crystal; space group; case; method; out-of-plane strain normal to (11-20) [%]
Cd4Hg2SSe5; P3m1; (11-20) in-plane biaxial strain of -0.8%; DFT-PBE; 0.899